Simulation summary

the orthorhombic titanium disilicide(113) surface [#70] (outer planes as cut: Si/Si/Si/Si at depths of 0.0/0.6/0.8/1.4 Å, axes: 4.8 × 8.3 × 8.5 Å) was studied in RPBE//rev-vdW-DF2 (remark: not checked against measurements), where its work function equals 4.71 eV. In the lab, TiSi2 (Fddd) shows a work function of 4 eV (approximate mid-value of reported values).
Within HSE06 hybrid DFT, interstitial N in 4H-SiC [P63mc] (4H polytype, charge 0, spin 1/2, about Cs symmetry, nucleus: C with 4 Si at 1.84 to 1.89 Å, 3.83 Å from the atom with the most spin) is found to have a principal ¹³C hyperfine value (smallest in size) of 10.9 MHz, a principal ¹³C hyperfine value (middle in size) of 11.0 MHz, a principal ¹³C hyperfine value (largest in size) of 16.1 MHz and a core-polarization part of the isotropic ¹³C hyperfine coupling of -1.36 MHz.
EtCp/Ru(10-11) (A = 1.59 nm²) was studied in rev-vdW-DF2, where its work function (2.5 per nm²) equals 3.65 eV, its mean Bader charge per adsorbate (2.5 per nm²) equals -0.55 e, its work function (3.2 per nm²) equals 3.45 eV, its mean Bader charge per adsorbate (3.2 per nm²) equals -0.62 e, its work function (3.8 per nm²) equals 3.42 eV and its mean Bader charge per adsorbate (3.8 per nm²) equals -0.59 e.
Within ωB97M-V//ωB97X-D3(BJ), the gas-phase reaction HfCp2Cl2 + HOSiH2OSiH2OH → Hf(OSiH2OSiH2OH)Cp2Cl + HCl (second reactant: a molecular model of a pair of neighbouring silanols; surface modeled: silica) (remark: not checked against measurements) is found to have a reaction enthalpy at 298 K of -14.1 kJ/mol, a Gibbs energy of reaction at 100 °C and 1 bar of 5.7 kJ/mol, a Gibbs energy of reaction at 200 °C and 1 bar of 11.7 kJ/mol, a Gibbs energy of reaction at 300 °C and 1 bar of 17.8 kJ/mol and a Gibbs energy of reaction at 400 °C and 1 bar of 23.9 kJ/mol.
an isolated Cu adatom on Ir(110) was studied in transition-state theory on r2SCAN+rVV10 with PBEsol's prefactor (remark: this method missed its lab check on barriers; the program warned about an electronic state; the slab's magnetism may be an artefact; the prefactor is assumed, and may be tenfold off), where its rate per path of exchange with a surface atom (25 °C) equals 2e-10 s⁻¹, its rate per path of exchange with a surface atom (100 °C) equals 5.7e-06 s⁻¹, its rate per path of exchange with a surface atom (250 °C) equals 0.68 s⁻¹ and its rate per path of exchange with a surface atom (400 °C) equals 440 s⁻¹.
La-substituted rutile TiO2 with interstitial hydrogen (8-f.u. supercell, 1 La_Ti, 1 H_i) (lowest-energy configuration found, relaxed to zero stress, space group P1, parent rutile axes with a ≤ b) was studied in r2SCAN+rVV10 (remark: not checked against measurements; the rutile cell is partly reconstructed), where its lattice constant a equals 4.896 Å, its lattice constant b equals 4.983 Å, its lattice constant c equals 2.987 Å, its volume per formula unit equals 36.00 Å³ and its largest deviation of a cell angle from 90° equals 8.9 degrees.
Within HSE06 on r2SCAN+rVV10 geometries, Pca2₁ Hf0.5Zr0.5O2 with 6.25% Ce on the cation sites (coherent with the (111) plane of the polar phase at -3% biaxial strain, in its own most stable orientation, one SQS supercell (Hf15Zr15Ce2O64)) (remark: not checked against measurements) is found to have a highest filled level relative to the polar Pca21 film's (aligned at the anions) of 0.00 eV and a lowest empty level relative to the polar Pca21 film's (aligned at the anions) of 0.00 eV.
the gas-phase reaction La(vinyl)3 → LaH(vinyl)2 + C2H2 was studied in ωB97M(2)//PBE0-D3(BJ) (remark: not checked against measurements), where its reaction enthalpy at 298 K equals 189.0 kJ/mol.